Simulation summary

| formula | system | functional | remark | surface stress f along the 10.08 Å cell axis (f > 0 for tension) [N/m] | tension-positive surface stress at right angles to the cell's 10.08 Å side [N/m] | abs. shear surface stress (along the 10.08 Å cell axis) [N/m] |
|---|---|---|---|---|---|---|
| free-standing (100) slab of polar orthorhombic (Pca21) Hf0.5Zr0.5O2 with 6 cation layers | polar axis c, Hf and Zr in alternate planes, 2×1 cell, bare | r2SCAN+rVV10 | not checked against measurements | -0.86 | -1.22 | 2.98 |